cubic carbon (Fd$\bar{3}$m), substitutional S next to substitutional S ($\mathrm{S_{C}}$–$\mathrm{S_{C}}$), charge +1, spin 1/2, about C2h symmetry, nucleus: C with 4 C at 1.53 to 1.57 Å, 2.55 Å from the atom with the most spin, mean of 4 alike | HSE06 | principal ¹³C hyperfine value (smallest in size): 5.55 MHz | principal ¹³C hyperfine value (middle in size): 5.95 MHz | principal ¹³C hyperfine value (largest in size): 7.86 MHz | core-polarization part of the isotropic ¹³C hyperfine coupling: 0.58 MHz
4H-SiC (P63mc), Ag on Si's site, 4H polytype, charge -2, spin 1/2, on the hexagonal site of Si, about C1 symmetry, nucleus: C with 3 Si at 1.81 to 1.83 Å and 1 Ag at 2.14 Å, 3.44 Å from the atom with the most spin | HSE06 | principal ¹³C hyperfine value (smallest in size): 7.64 MHz | principal ¹³C hyperfine value (middle in size): 8.01 MHz | principal ¹³C hyperfine value (largest in size): 75.9 MHz | core-polarization part of the isotropic ¹³C hyperfine coupling: -26.3 MHz